First-principles data

| Crystal | Space group | Case | Functional | Remark | Result |
|---|---|---|---|---|---|
| AlSbSe4 | C2/m | neutral Se vacancy (next to 2 Al and 1 Sb), 36-atom cell, from the pure elements | MACE-MPA-0 (machine-learned potential) | doubtful: it includes the strain energy of another functional's geometry | defect formation enthalpy ΔHf -0.01 eV |
| tetragonal Cu1 Hf4 Zn1(110) surface | #123 | 6.7 Å thick film | r2SCAN | - | specific surface energy 2.09 J/m² |
| Pt3O4 | Pm-3n | - | r2SCAN | - | cell volume per atom 12.6 Å3/atom |
| trigonal Al3 Cu7 Ru2 | #156 | neutral vacant Cu site (next to 3 Al and 8 Cu), simulation box of 36 atoms | r2SCAN | - | mean outward relaxation of the nearest neighbours around the defect -0.086 angstrom; displacement d_max of the most displaced host atom 0.270 angstrom |
| Al3GaPSb3 | Pm | - | r2SCAN | - | density 4.190 g/cm^3; average distance from each atom to its closest neighbor 2.552 angstrom; a-axis length 7.348 angstrom; b lattice parameter 4.246 angstrom; cell length c 14.11 angstrom; β (conventional cell) 100.0 ° |
| La2Ru3RhGe4 | P-4m2 | neutral Ge vacancy (next to 1 Ge and 4 Ru), 30-atom cell, from the pure elements | BEEF-vdW | doubtful: it includes the strain energy of another functional's geometry | defect formation enthalpy ΔHf 3.48 eV |
| monoclinic Hf4 S5 Te3 | #6 | Se dopant on a Te site (site 3 of 3), site fraction 1/6 | rVV10 | - | a-axis length 6.522 angstrom; b lattice parameter 3.778 angstrom; cell length c 12.70 angstrom; mean dopant–neighbour distance over the 3 closest atoms 2.727 angstrom; relative change in volume per atom -1.177 % |
| tetragonal C4 Ge1 Si2 Sn1 | #82 | - | r2SCAN | - | formation energy from the elements 0.11 eV per atom |
| WVS2Se2 | P1 | neutral Se vacancy (site 2 of 4), 24-atom cell | r2SCAN+D3(BJ) | - | mean outward relaxation of the nearest neighbours around the defect 0.140 angstrom; displacement d_max of the most displaced host atom 0.438 angstrom |
| cubic Ga1 Ni1 Pt1 Rh1(110) surface | #216 | 4.2 Å thick film | HSE06 | doubtful: the cells may be in different spin or electronic states, so their differences needn't come from the stated change | net magnetization 0.49 Bohr magnetons per atom |
| Ca4 La1 Se5 | - | (001) slab, roughly 15 Å in thickness, corresponding to a {100} face of the cubic parent | HSEsol+SOC | - | mean density of states in a window of roughly ±0.2 eV centred on EF 0.128 states/eV per atom |
| SrCaPdGa | Amm2 | (110) surface, 10.7 Å film | LDA | doubtful: it includes the strain energy of another functional's geometry | specific surface energy 0.79 J/m² |
| CaMnF5 | C2/c | Zn substituting for Mn, 1 in 4 | PBEsol+DMFT | not the ground state | maximum dynamically screened moment of a d shell in the paramagnetic state 3.858 μ_B; max. d-shell μ_inst 3.922 μ_B |
| CaLaAgTe3 | P21/m | (010) surface, 6.5 Å film | TASK | - | ionization energy 4.55 eV |
| orthorhombic Ru5 Si3 | #55 | - | LAK | - | mean density of states in a window of roughly ±0.4 eV centred on EF 0.701 states/eV per atom |
| rhombohedral Co3 Ti4 | #148 | neutral vacant Ti site (next to 6 Co and 2 Ti), supercell of 28 atoms, under titanium-rich conditions | PBEsol | - | defect formation enthalpy ΔHf 1.14 eV |
| trigonal In2 N1 P1 | #156 | C dopant on a P site (site 1 of 2), site fraction 1/8 | r2SCAN+SOC | doubtful: it includes the strain energy of another functional's geometry | substitutional energy 2.38 eV |
| Cs2Ni3S4 | P63/mmc | Br substituting for S (site 1 of 2), 1 in 16 | r2SCAN | - | substitutional energy 0.85 eV |
| HfTi2C | Cmmm | - | PBEsol | - | mean density of states in a window of roughly ±0.2 eV centred on EF 0.795 states/eV per atom; Fermi-surface average of vF 2.842 10⁵ m/s; Hill-averaged shear modulus GH 72.42 GPa; Young's modulus (Voigt–Reuss–Hill average) 184.7 GPa; VRH Poisson's ratio 0.275; speed of sound (longitudinal, polycrystalline) 5.464 km s⁻¹ |
| monoclinic Al2 Ga2 In1 P5(010) surface | #8 | 3.9 Å thick film | HISS | - | conduction band minimum below the vacuum level 3.48 eV |
| tetragonal Cu1 In4 Pd1 | #97 | neutral N interstitial, simulation box of 24 atoms | WC | doubtful | mean density of states in a window of roughly ±0.4 eV centred on EF 0.344 states/eV per atom |
| orthorhombic Co1 P1 Te1(010) surface | #29 | 5.8 Å thick film | LAK | - | conduction band minimum below the vacuum level 4.26 eV |
| orthorhombic Ba1 Mg1 O7 Te2 | #40 | As dopant on an O site (site 1 of 5), site fraction 1/28 | PBEsol | - | calculated gap between the highest occupied and lowest unoccupied levels 0.562 eV |
| orthorhombic Ir2 Si1 Zr1(001) surface | #63 | 10.3 Å thick film | r2SCAN+SOC | - | mean density of states in a window of roughly ±0.2 eV centred on EF 0.636 states/eV per atom |